DFT results

formula, system, theory, remark, formation energy at the VBM for charge state 0 [eV], formation energy (EF = Eg/2) [eV]
alpha-antimony telluride, "Sb-site Cr (Cr_Sb), growth conditions chosen to minimise the dopant's formation energy, chemical potentials of -0.82 eV (Cr) and 0 eV (Sb) referenced to the elements", r²SCAN+rVV10 with HSE06 band edges, an unsure finite-size correction; not checked against measurements, 0.29, 0.29